[HSE06 on r²SCAN geometries] ZnSe (F-43m) with Al on 6.25% of the Zn sites (1.4×10²¹ cm⁻³), periodic array of neutral dopants, at the undoped r2SCAN lattice, no spin-orbit coupling (remark: not checked against measurements): v_doped/v_undoped (band velocity at the Fermi surface, supercell folding corrected) = 1.01, retained spectral weight (unfolded band, Fermi surface) = 95 %, proportion of the band's wavefunction weight on Al sites at E = E_F = 6.5 %, site-projected band weight at the Fermi surface (replaced atom, before doping) = 3.5 %
[r²SCAN on HSE06 geometries] m-hafnium oxide, oxygen–tungsten complex (O(i)–W(Hf)), charge +1, spin 1/2, about C1 symmetry, nucleus: O with 2 O at 2.03 to 2.25 Å and 3 Hf at 2.11 to 2.36 Å, part of the defect and with the most spin (remark: this charge is never the stable one): ¹⁷O quadrupole coupling constant = -7.84 MHz, site spin magnetisation (Voronoi-cell integration) = 0.558 electrons
[transition-state theory on rev-vdW-DF2//r²SCAN+rVV10] OH-covered a-SiO2 with 4.1 OH sites per nm², reaction O-H* + SiH3(NiPr2) → O-SiH2(NiPr2)* + H2 (first ligand exchange), calculated in a cell of 1.45 square nanometers (remark: r2SCAN+rVV10 missed its lab check on barriers; one patch of a glass that a learned potential made): base-10 logarithm of the forward reaction rate constant (s⁻¹) from the adsorbed complex at 100 °C = -7.1, base-10 logarithm of the forward reaction rate constant (s⁻¹) from the adsorbed complex at 200 °C = -2.9, base-10 logarithm of the forward reaction rate constant (s⁻¹) from the adsorbed complex at 300 °C = -0.2, base-10 logarithm of the forward reaction rate constant (s⁻¹) from the adsorbed complex at 400 °C = 1.7
[DFT-r2SCAN] NbOI2-type HfOCl2 monolayer, without the polar distortion, at its own equilibrium lattice (remark: not checked against measurements; it has no polar well): relative energy (polar phase set to zero) = 0.0 meV per 8-atom cell
[DFT-HSE06] 4H-silicon carbide, chlorine–beryllium complex (Cl(C)–Be(Si)), 4H polytype, charge 0, spin 1/2, on the hexagonal site of C and the quasi-cubic site of Si, about C1 symmetry, nucleus: Cl with 3 Si at 2.21 to 2.50 Å and 1 Be at 2.23 Å, part of the defect, 2.5 Å from the atom with the most spin (remark: the isotropic part lacks core polarization; in a test radical the isotropic part was over 25% off the all-electron value): isotropic part of the ³⁵Cl hyperfine interaction = 50.3 MHz, b(³⁵Cl) (with A∥ = a + 2b) = 2.13 MHz
[rev-vdW-DF2] dissociation step *Ir(CH2CHCH2)3 → *Ir(CH2CHCH2)2 + *CH2CHCH2 on O/Ir(111) with 5.0 O atoms per nm² already on the surface, 1.61 nm² of surface per periodic cell (remark: this method missed its lab check on clean surfaces' barriers; DFT didn't follow the whole path): activation energy (E_a) relative to the adsorbed reactant state = 0.24 eV
[r²SCAN ΔSCF on r²SCAN+rVV10 geometries] bare monoclinic ZrO2(-111), C atom (in C3H7O; bonded to H, O and 2 C) of reacted Ti(OiPr)4 (split into C9H21O3Ti (on O and Zr) and C3H7O (on Zr)), coverage 0.56 per nm² (remark: its lab check passed, but had no case like this; other products may be lower): C 1s BE (vs. E_vac of the adsorbate-free surface, one-point calibration to experiment) = 291.07 eV
[transition-state theory on rev-vdW-DF2//r²SCAN+rVV10] Ge(111) surface with each topmost Ge atom bonded to one Br atom, etch step (*Ge)3GeBr + H(g) → (*Ge)2GeHBr + *Ge• (H• breaking the Ge-Ge back bond), computational cell spanning 1.25 nm² in the surface plane (remark: r2SCAN+rVV10 missed its lab check on barriers; a lower path may exist; for an etchant aimed at that atom, though a free one may go elsewhere; semilocal DFT tends to lower or remove radicals' barriers; the saddle may be that of another motion): log10 of the rate of passage through the TS in s⁻¹ per free site from the gas-phase reactant at 1 Torr and 25 °C = 3.0, log10 of the rate of passage through the TS in s⁻¹ per free site from the gas-phase reactant at 1 Torr and 250 °C = 4.0, log10 of the rate of passage through the TS in s⁻¹ per free site from the gas-phase reactant at 1 Torr and 600 °C = 4.5
[rev-vdW-DF2] CH3C(CH3)O/Pt(111) (remark: this method missed its lab check on binding energies): Gibbs adsorption energy within the harmonic approximation at 200 °C and 10 Pa = 0.58 eV, Gibbs adsorption energy within the harmonic approximation at 300 °C and 10 Pa = 0.83 eV, Gibbs adsorption energy within the harmonic approximation at 400 °C and 10 Pa = 1.08 eV
[DFT-HSE06] ordered Hf0.5Zr0.5O2 in Pc, No. 7, nitrogen-on-oxygen substitution (N(O)), 2Hf+2Zr-coordinated O site (mean 2.19 Å), net spin polarization 1 μB in the +6 charge state and 0 μB in the +5 charge state (remark: it has rearranged away from the named sites; one charge is never the lowest (negative U); an unsure charge correction; a lower structure may be missing; such values missed their lab check): E_rel (q = +6, from the q = +5 geometry) = 0.96 eV, S_HR in charge state +6, from the geometry of charge state +5 = 31, effective mode energy in charge state +6, one-dimensional +6/+5 configuration coordinate = 25 meV, effective mode energy in charge state +5, one-dimensional +6/+5 configuration coordinate = 27 meV
[optB88-vdW//rev-vdW-DF2] HCl(ads) on Cl-precovered Mo(321) with an Cl areal density of 7.2 × 10^14 cm⁻², 1.11 nm² of surface per periodic cell (remark: the same calculation in rev-vdW-DF2 missed its lab check on clean surfaces): adsorbate binding energy (negative = attractive) = -0.29 eV
[DFT-HSE06] beta-gallium oxide, vacancy–zirconium complex (V(Ga)–Zr(Ga)), Ga sites with 4 O ligands, mean bond length 1.84 Å, and 4 O ligands, mean bond length 1.84 Å, net spin moment 2 μB when the charge is +2 and 1 μB when it is +1 (remark: the same atoms are lower as another defect; one charge is never the lowest (negative U); the pair isn't bound at some charges; such values missed their lab check): E_rel (q = +2, from the q = +1 geometry) = 1.45 eV, E_rel (q = +1, from the q = +2 geometry) = 2.54 eV